Computed values

| crystal | case | theory | remark | result |
|---|---|---|---|---|
| amorphous InGaZnO4 | O atom (bonded to 1 Ga and 2 Zn; to 2 Ga and 2 Zn without the defect; 3.92 Å from the defect) at an O vacancy holding one H (charge -1; as H on metal; the missing O was bonded to 1 In, 2 Ga and 1 Zn; nearest metals Ga at 1.8 Å, Ga at 2.1 Å, In at 2.3 Å, Zn at 2.4 Å and In at 3.7 Å) | DFT (r2SCAN) | such values missed their lab check; a learned potential made the glass; metals trap two of the electrons, and in HSE06 such forms are almost never as stable as charge +1 | quadrupole coupling C_Q of ¹⁷O 3.81 MHz; field-gradient asymmetry η 0.84 |
| amorphous phase of In-Ga-Zn-O with 1:3:2 cation stoichiometry | O atom (bonded to 1 In and 3 Zn; 3.03 Å from the defect) at an O vacancy holding two H (charge 0; as two H on metals; the missing O was bonded to 2 In and 1 Ga; nearest metals In at 1.8 Å, Ga at 1.8 Å, In at 2.3 Å, Ga at 3.1 Å and Ga at 3.2 Å) | DFT (r2SCAN) | such values missed their lab check; a learned potential made the glass | quadrupole coupling C_Q of ¹⁷O -2.80 MHz; field-gradient asymmetry η 0.25 |
| amorphous In-Zn oxide (In:Zn = 2:1) | O atom (bonded to 3 In and 1 Zn; 3.07 Å from the defect) at an O vacancy (charge 0; the missing O was bonded to 3 In; nearest metals In at 1.4 Å, In at 2.1 Å, In at 2.4 Å, In at 3.3 Å and In at 3.3 Å) | HSE06 on r2SCAN geometries | such values missed their lab check; a learned potential made the glass | quadrupole coupling C_Q of ¹⁷O -2.20 MHz |
| amorphous phase of In-Ga-Zn-O with 1:2:1 cation stoichiometry | O atom (neighbours Ga at 1.81 Å (which has 4 O), Ga at 1.89 Å (5 O), Zn at 2.07 Å (5 O), Zn at 2.43 Å (5 O); 2.55 Å from the defect) at an O vacancy holding one H (charge -1; as H on metal; the missing O was bonded to 1 In, 2 Ga and 1 Zn; nearest metals Ga at 1.6 Å, In at 1.8 Å, Ga at 2.1 Å, Zn at 2.6 Å and Zn at 3.6 Å) | HSE06 on r2SCAN geometries | such values missed their lab check; a learned potential made the glass; metals trap two of the electrons, and in HSE06 such forms are almost never as stable as charge +1 | quadrupole coupling C_Q of ¹⁷O -4.83 MHz; field-gradient asymmetry η 0.82 |
| non-crystalline In-Zn oxide of metal composition In:Zn = 1:5 | O atom (bonded to 1 In and 3 Zn; 3.07 Å from the defect) at interstitial H (charge -1; as H on metal; nearest metals Zn at 1.6 Å, Zn at 1.7 Å, Zn at 2.7 Å, Zn at 2.7 Å and Zn at 2.8 Å) | DFT (r2SCAN) | such values missed their lab check; a learned potential made the glass; usually not the lowest form at this charge | quadrupole coupling C_Q of ¹⁷O 1.91 MHz; field-gradient asymmetry η 0.63 |
| amorphous Ga2O3 | O atom (neighbours Ga at 1.84 Å (which has 4 O), Ga at 1.90 Å (4 O), Ga at 2.01 Å (5 O); 3.74 Å from the defect) at interstitial H (charge -1; as H on metal; nearest metals Ga at 1.5 Å, Ga at 1.9 Å, Ga at 2.9 Å, Ga at 3.2 Å and Ga at 3.3 Å) | LAK on r2SCAN geometries | such values missed their lab check; a learned potential made the glass; usually not the lowest form at this charge | quadrupole coupling C_Q of ¹⁷O 4.14 MHz; field-gradient asymmetry η 0.58 |
| amorphous phase of In-Ga-Zn-O with 5:1:6 cation stoichiometry | O atom (bonded to 2 In and 2 Zn at 1.99 to 2.15 Å) (the lower in coupling of 2 such), quenched, defect-free, sample ID 2 | HSE06 on r2SCAN geometries | such values missed their lab check; a learned potential made the glass | quadrupole coupling C_Q of ¹⁷O -2.72 MHz |
| amorphous In-Ga-Zn oxide (In:Ga:Zn = 4:1:1) | O atom (bonded to 1 In, 1 Ga and 1 Zn at 1.79 to 2.06 Å), defect-free, quenched sample 1 | HSE06 on r2SCAN geometries | such values missed their lab check; a learned potential made the glass | quadrupole coupling C_Q of ¹⁷O 4.01 MHz |
| amorphous phase of In-Ga-Zn-O with 1:4:1 cation stoichiometry | O atom (bonded to 3 Ga; 3.21 Å from the defect) at interstitial H (charge -1; as H on metal; nearest metals Ga at 1.6 Å, Ga at 2.2 Å, Ga at 3.2 Å, Ga at 3.3 Å and In at 3.4 Å) | LAK on r2SCAN geometries | such values missed their lab check; a learned potential made the glass; usually not the lowest form at this charge; includes a lasting rearrangement of the glass | quadrupole coupling C_Q of ¹⁷O 5.12 MHz |
| amorphous phase of In-Ga-Zn-O with 10:1:1 cation stoichiometry | O atom (bonded to 4 In; 3.84 Å from the defect) at interstitial H (charge -1; as a hydroxyl; nearest metals In at 2.6 Å, In at 2.6 Å, In at 2.8 Å, In at 2.9 Å and In at 3.0 Å) | LAK on r2SCAN geometries | such values missed their lab check; a learned potential made the glass; it may ionize in a larger cell; metals trap two of the electrons, and in HSE06 such forms are almost never as stable as charge +1; includes a lasting rearrangement of the glass | quadrupole coupling C_Q of ¹⁷O 3.06 MHz |
| non-crystalline Ga-Zn oxide of metal composition Ga:Zn = 5:1 | O atom (bonded to 2 Ga and 1 Zn; 3.70 Å from the defect) at an O vacancy (charge 0; the missing O was bonded to 2 Ga and 2 Zn; nearest metals Ga at 1.5 Å, Ga at 1.7 Å, Zn at 2.5 Å, Zn at 2.6 Å and Ga at 3.3 Å) | HSE06 on r2SCAN geometries | such values missed their lab check; a learned potential made the glass | quadrupole coupling C_Q of ¹⁷O 4.48 MHz |
| amorphous phase of In-Ga-Zn-O with 3:1:1 cation stoichiometry | O atom (bonded to 2 In and 2 Zn at 1.95 to 2.18 Å), quenched, defect-free, sample ID 3 | r2SCAN with semicore states | such values missed their lab check; a learned potential made the glass | quadrupole coupling C_Q of ¹⁷O -2.11 MHz |
| non-crystalline In-Ga oxide of metal composition In:Ga = 3:1 | O atom (bonded to 4 In; 3.00 Å from the defect) at an O vacancy holding one H (charge +1; as H on metal; the missing O was bonded to 3 In and 1 Ga; nearest metals In at 2.1 Å, In at 2.4 Å, In at 2.5 Å, Ga at 3.2 Å and Ga at 3.4 Å) | HSE06 on r2SCAN geometries | such values missed their lab check; a learned potential made the glass; includes a lasting rearrangement of the glass | quadrupole coupling C_Q of ¹⁷O -2.99 MHz |
| non-crystalline In-Ga oxide of metal composition In:Ga = 1:2 | O atom (of a hydroxyl; neighbours In at 2.16 Å (which has 6 O), In at 2.20 Å (5 O), Ga at 2.26 Å (6 O); H at 0.989 Å; 0.99 Å from the defect) at interstitial H (charge +1; as a hydroxyl; nearest metals Ga at 2.3 Å, In at 2.5 Å, In at 2.5 Å, Ga at 2.7 Å and Ga at 2.9 Å) | LAK on r2SCAN geometries | such values missed their lab check; a learned potential made the glass | quadrupole coupling C_Q of ¹⁷O -5.53 MHz; field-gradient asymmetry η 0.71 |
| amorphous In2O3 | O atom (bonded to 4 In at 2.09 to 2.31 Å) (the lower in coupling of 2 such), quenched, defect-free, sample ID 3 | LAK on r2SCAN geometries | such values missed their lab check; a learned potential made the glass; the sign means little, as η is near 1 | quadrupole coupling C_Q of ¹⁷O -3.58 MHz |
| amorphous phase of In-Ga-Zn-O with 3:1:2 cation stoichiometry | O atom (bonded to 1 In, 1 Ga and 2 Zn; 3.41 Å from the defect) at an O vacancy holding one H (charge +1; as H on metal; the missing O was bonded to 3 In and 1 Ga; nearest metals In at 2.0 Å, In at 2.2 Å, In at 2.3 Å, Ga at 2.8 Å and Zn at 3.2 Å) | DFT (r2SCAN) | such values missed their lab check; a learned potential made the glass | quadrupole coupling C_Q of ¹⁷O -3.54 MHz; field-gradient asymmetry η 0.80 |
| amorphous phase of In-Ga-Zn-O with 2:1:1 cation stoichiometry | O atom (bonded to 3 In and 1 Zn; to 3 In and 1 Ga without the defect; 2.70 Å from the defect) at interstitial H (charge -1; as a hydroxyl; nearest metals Ga at 2.5 Å, Ga at 2.6 Å, In at 2.7 Å, In at 2.7 Å and In at 2.8 Å) | DFT (r2SCAN) | such values missed their lab check; a learned potential made the glass; metals trap two of the electrons, and in HSE06 such forms are almost never as stable as charge +1; includes a lasting rearrangement of the glass | quadrupole coupling C_Q of ¹⁷O -1.44 MHz; field-gradient asymmetry η 0.79 |
| amorphous phase of In-Ga-Zn-O with 3:2:1 cation stoichiometry | O atom (bonded to 2 In and 1 Ga at 1.81 to 2.15 Å), quenched, defect-free, sample ID 2 | LAK on r2SCAN geometries | such values missed their lab check; a learned potential made the glass | quadrupole coupling C_Q of ¹⁷O 3.82 MHz |
| amorphous phase of In-Ga-Zn-O with 4:2:3 cation stoichiometry | O atom (bonded to 1 In and 3 Zn; 3.02 Å from the defect) at an O vacancy (charge +2; the missing O was bonded to 1 In, 1 Ga and 2 Zn; nearest metals Zn at 2.1 Å, In at 2.5 Å, Ga at 2.6 Å, Zn at 2.7 Å and Zn at 3.5 Å) | DFT (r2SCAN) | such values missed their lab check; a learned potential made the glass; includes a lasting rearrangement of the glass | quadrupole coupling C_Q of ¹⁷O 2.19 MHz; field-gradient asymmetry η 0.50 |
| amorphous Ga-Zn oxide (Ga:Zn = 1:1) | O atom (bonded to 1 Ga and 2 Zn; to 2 Ga and 1 Zn without the defect; 1.51 Å from the defect) at interstitial H (charge -1; as a hydroxyl; nearest metals Ga at 2.2 Å, Ga at 2.4 Å, Zn at 2.4 Å, Zn at 2.6 Å and Zn at 2.7 Å) | LAK on r2SCAN geometries | such values missed their lab check; a learned potential made the glass; metals trap two of the electrons, and in HSE06 such forms are almost never as stable as charge +1; includes a lasting rearrangement of the glass | quadrupole coupling C_Q of ¹⁷O -2.79 MHz |
| amorphous phase of In-Ga-Zn-O with 5:1:3 cation stoichiometry | O atom (neighbours Ga at 1.95 Å (which has 4 O), In at 2.10 Å (6 O), In at 2.12 Å (6 O); 3.27 Å from the defect) at an O vacancy (charge 0; the missing O was bonded to 1 Ga and 2 Zn; nearest metals Ga at 1.6 Å, Zn at 1.7 Å, Zn at 1.7 Å, Zn at 3.0 Å and Zn at 3.2 Å) | HSE06 on r2SCAN geometries | such values missed their lab check; a learned potential made the glass; the sign means little, as η is near 1 | quadrupole coupling C_Q of ¹⁷O -4.52 MHz; field-gradient asymmetry η 0.91 |
| non-crystalline In-Zn oxide of metal composition In:Zn = 1:2 | O atom (bonded to 1 In and 3 Zn; 3.33 Å from the defect) at an O vacancy holding two H (charge +2; as one H on metal and a hydroxyl; the missing O was bonded to 2 In and 2 Zn; nearest metals Zn at 1.9 Å, In at 2.0 Å, In at 2.3 Å, Zn at 3.0 Å and Zn at 3.5 Å) | LAK on r2SCAN geometries | such values missed their lab check; a learned potential made the glass | quadrupole coupling C_Q of ¹⁷O 1.72 MHz |